With r2SCAN+rVV10//rev-vdW-DF2, we obtain for Zn(C2H5)2 adsorbed on Mo(110) precovered with 3.6 C2H5 per nm² (1.12 nm² cell) (remark: the same calculation in rev-vdW-DF2 missed its lab check on clean surfaces; the layer rearranges into a higher form than its reference, and a lower one may exist; an adsorbed state may be short-lived; it may split as it lands) a change in E_ads with respect to the pristine surface (positive = less strongly bound) of 0.45 eV.
With DD-RSH-CAM, we obtain for interstitial Ti in α-Al2O3 [R-3c] (remark: a lower state may be missing; the guest may have taken a host atom's site; a further charge may be stable; this method missed its lab check) a maximum stable charge state of 4 e.
With DFT-r2SCAN, we obtain for one added water molecule (whole or as two hydroxyls) in amorphous In-Ga oxide (In:Ga = 1:5) (at a site beside a void where it rests at charge 0 as two hydroxyls, with O bonded to Ga at 1.92 Å, Ga at 2.02 Å, and O bonded to In at 2.18 Å, In at 2.21 Å, Fermi level at the conduction band minimum, against water vapour) (remark: a learned potential made the glass; not checked against measurements, and a related check on crystals missed; without dispersion; one site in one model) a defect formation energy E^f[X^q] for q = 0 of -1.51 eV.
Calculations on gaseous CoOBr (name: bromooxocobalt) with binary-encounter-Bethe (BEB) theory on Hartree-Fock orbitals with an ωB97M-V threshold (remark: not checked against measurements; its ionization threshold is unsure; Hartree-Fock's electronic state may differ from DFT's) yield a σ_ion (total, electron impact, 100 eV) of 7.77 Å², a σ_ion (total, electron impact, 200 eV) of 6.44 Å², a σ_ion (total, electron impact, 500 eV) of 4.03 Å² and a σ_ion (total, electron impact, 1000 eV) of 2.53 Å².
With PBEsol ΔSCF on r2SCAN geometries, we obtain for the H_i–O_Se pair in 2H-WSe2 [No. 194] (2H polytype, at the measured lattice, charge +1, atom: Se with 3 W at 2.52 Å and 1 O at 2.86 Å, 2.9 Å from the defect) (remark: such values missed their lab check, which had only other elements) a Se 3d XPS chemical shift relative to the defect-free host of 0.43 eV.
Calculations on the point defect Pt_C in cubic diamond (C) (defect charge +2, concentration 1e20 cm⁻³, carrier-phonon scattering not included) with HSE06 (partly with r2SCAN force constants) + T-matrix and Boltzmann transport (remark: the same calculation in r2SCAN missed its lab check on dopants that give free carriers; from a small supercell, whose images affect the defect strongly) yield a mean phonon-defect scattering rate τ⁻¹ at a frequency of 4 THz of 160 ns⁻¹, a mean phonon-defect scattering rate τ⁻¹ at a frequency of 6 THz of 130 ns⁻¹, a mean phonon-defect scattering rate τ⁻¹ at a frequency of 8 THz of 44 ns⁻¹, a mean phonon-defect scattering rate τ⁻¹ at a frequency of 12 THz of 40 ns⁻¹, a mean phonon-defect scattering rate τ⁻¹ at a frequency of 16 THz of 88 ns⁻¹ and a mean phonon-defect scattering rate τ⁻¹ at a frequency of 24 THz of 120 ns⁻¹.
Calculations on an O atom (neighbours Ga at 1.89 Å (which has 5 O), Zn at 1.99 Å (4 O), Zn at 2.06 Å (4 O), Ga at 2.10 Å (5 O); 2.58 Å from the defect) at an O vacancy holding two H (charge +1; as two H on metals; the missing O was bonded to 2 In, 1 Ga and 1 Zn; nearest metals Ga at 2.1 Å, In at 2.2 Å, Zn at 2.3 Å, In at 2.5 Å and Zn at 3.2 Å) in InGaZnO4 (amorphous) with HSE06 on r2SCAN geometries (remark: a learned potential made the glass; the structure isn't a minimum in HSE06; this form is never the stable one in HSE06) yield a ¹⁷O a_iso of -24.2 MHz, a principal value of A(¹⁷O) with the smallest magnitude of -9.7 MHz, an oxygen-17 principal hyperfine parameter A of intermediate magnitude of -9.8 MHz and a largest-magnitude principal value of the ¹⁷O hyperfine tensor of -53.1 MHz.
With DFT-r2SCAN, we obtain for a Zn atom (bonded to 4 O; 3.56 Å from the defect) at interstitial H (charge +1; as a hydroxyl; nearest metals Ga at 2.4 Å, In at 2.6 Å, In at 2.7 Å, In at 3.0 Å and Ga at 3.3 Å) in amorphous mixed oxide of indium, gallium and zinc in the atomic proportions 2:2:1 (remark: not checked against measurements; a learned potential made the glass; includes a lasting rearrangement of the glass; without the cell's charged background, about 0.2 eV higher per unit of positive charge; with the core hole its sign may differ) an initial-state contribution to the Zn 1s binding energy shift from the average over Zn atoms in the defect-free film of -0.17 eV and an initial-state ΔBE(Zn 1s) vs. the same atom without the defect of -0.04 eV.
With r2SCAN+rVV10, we obtain for polar orthorhombic (Pca21) Hf0.25Zr0.75O2 with Gd on 12.5% of the cation sites and compensating vacancies on 3.12% of the O sites (stress-free, one quasi-random Zr21Hf7Gd4O62 cell, single domain, axis 1 the long one and 3 along the polarization as counted from fluorite) (remark: not checked against measurements; the polar phase is strongly distorted; a more distorted form of the stress-free polar phase is lower; linear only in small strains) a stiffness matrix element C44 of 54 GPa, a stiffness matrix element C55 of 54 GPa and a stiffness matrix element C66 of 65 GPa.
Calculations on RuO adsorbed on Ru(0001) precovered with 5.9 I per nm² (1.02 nm² cell) with RPBE//rev-vdW-DF2 (remark: the same calculation in rev-vdW-DF2 missed its lab check on clean surfaces) yield an energy of formation from Ru(s), H2O(g) and H2(g) of 1.84 eV and a change in E_ads with respect to the pristine surface (positive = less strongly bound) of 0.64 eV.
With r2SCAN + transition-state theory with a kT/h prefactor, we obtain for a near-interface As dangling bond back-bonded to one Al, one Ga and one In in Al2O3/As-terminated In0.5Ga0.5As(001) (1.1 Å into the In0.5Ga0.5As from interface 1, the upper As-terminated (001) face of In0.5Ga0.5As against Al2O3, total charge 0, reaction: among the atoms of As• + H2O, a step that breaks O-H and forms As-H) (remark: one path at one site in one model; a more direct path may be much lower; may include a change elsewhere in the stack; not checked against measurements) a log10 kf (kf in s⁻¹, ZPE-corrected) at 125 °C of 10.8 and a log10 kf (kf in s⁻¹, ZPE-corrected) at 400 °C of 11.9.
Measurements on NiSi2 (Fm-3m) find a work function of 5.03 eV. Calculations on NiSi2(111) surface [No. 225] (outer planes as cut: Si/Ni/Si/Si at depths of 0.0/0.8/1.6/3.1 Å) with RPBE//rev-vdW-DF2 (remark: not checked against measurements) yield a work function φ of 4.51 eV.
Calculations on the reaction [CH3S]* + HfCl4 → Cl* + [CH3S]HfCl3 at a full inhibitor layer of methanethiol (bound by MeSH → CH3S* + ½ H2; 8.1 per nm²), less one molecule per cell, on bare W(110) surface (supercell area of 1.48 nm²) with r2SCAN+rVV10 (remark: the reference layer relaxed to a lower form) yield a dTS(Hf–S), reacting atoms of 3.49 angstrom, a dTS(Hf–Cl), reacting atoms of 2.37 angstrom and a dTS(Cl–W), reacting atoms of 4.03 angstrom.
Calculations on a free-standing (0001) film of 4 cation layers cut from layered hexagonal (P63/mmc) GaN (orientation given in the axes of a 3.3 × 3.3 × 4.7 Å cell, both faces clean) with r2SCAN+rVV10 (remark: this method missed its lab check) yield an interlayer relaxation between cation layers 1 and 2 relative to the bulk (numbered from the surface with the higher vacuum level) of -4.2 %, an interlayer relaxation between cation layers 2 and 3 relative to the bulk (numbered from the surface with the higher vacuum level) of 1.9 % and an interlayer relaxation between cation layers 3 and 4 relative to the bulk (numbered from the surface with the higher vacuum level) of -4.2 %.
Calculations on tetragonal ZrO2:Ga,Ta (P42/nmc, 6.25% Ga and 6.25% Ta relative to all cations) (stress-free, Zr28Ga2Ta2O64 SQS supercell, one configuration) with HSE06 on r2SCAN+rVV10 geometries (remark: the same calculation in r2SCAN+rVV10 missed its lab check) yield an energy relative to the polar orthorhombic Pca2_1 phase of 3.4 meV per formula unit.
Calculations on the aqueous cleavage of the Si-N bond of Si(OH)3-N(CH3)2 (a cluster model of SiCN) by F⁻ (3 further explicit waters, etchant at 1 mol/L, associative path) with ωB97M-V/C-PCM//B3LYP-D4 (remark: this method missed its lab check; the change with temperature is unreliable; ωB97M-V's Si-N barriers are far below those from measured etch rates) yield a log10 of the pseudo-first-order Eyring rate constant per bond in s⁻¹ at 80 °C and 1 mol/L etchant of 3.4.
Calculations on monoclinic P21/c HfO2 co-doped with Lu (12.5%) and Nb (12.5%) on the cation sublattice (stress-free, Hf24Lu4Nb4O64 SQS supercell, one configuration) with DFT-PBEsol (remark: not checked against measurements) yield an average ion-clamped dielectric constant ε∞ of 5.16.
Calculations on N on O's site in amorphous In-Zn oxide (In:Zn = 2:1) (at an O site originally bonded to In at 2.13 Å, In at 2.17 Å, In at 2.18 Å, In at 2.24 Å) with HISS (remark: a learned potential made the glass; not checked against measurements, and a related check on crystals missed; one site in one model) yield an O vacancy filling energy relative to ½N2 (q = +2 empty, q = -1 filled, EF at the CBM, negative if exothermic) of 1.61 eV.
Calculations on AlCl3 on a β-Si3N4(10-10) substrate with NH2 and NH areal densities of 4.5 and 4.5 nm⁻², respectively (not dissociated, surface concentration 0.76E14 cm-2) with RPA@PBEsol//r2SCAN+rVV10 (remark: not checked against measurements; counts from the monomer, though the vapour can be largely dimers) yield an adsorption energy (negative if bound) of -2.43 eV.
Calculations on the gas-phase dissociation SbH2Ph⁻ → SbH2⁻ + Ph with ωB97M-V//ωB97X-D3(BJ) (remark: not checked against measurements; the ion is at best metastable) yield an energy of dissociation at 0 K of 1.10 eV.
Calculations on the CF3OCFCF + F dissociation channel of the isolated CF3OCF=CF2 molecule (parent molecule: perfluoro(methyl vinyl ether)) with CCSD(T)//ωB97X-D3(BJ) (remark: not checked against measurements) yield a BDE at 0 K of 5.44 eV.
Calculations on the dissociation of GeO(OH)2 into Ge(OH)2 and O in the gas phase with ωB97M-V//ωB97X-D3(BJ) (remark: not checked against measurements) yield a BDE at 0 K of 3.33 eV.
With DFT-r2SCAN, we obtain for the (40-41) TB in WC-type MoP (remark: not checked against measurements) a Griffith work of fracture to the crystal's plain, relaxed surfaces of 3.12 J/m2 and an energy per unit area to cleave the defect-free crystal along the boundary planes of 4.57 J/m2.
With DFT-PBEsol, we obtain for TiO2 (anatase, 8 f.u.) with Al on 2 of the Ti sites and 2 H in interstitial positions (relaxed to zero stress, lowest-energy configuration sampled, SG P21) (remark: not checked against measurements) a calculated band gap of 2.22 eV.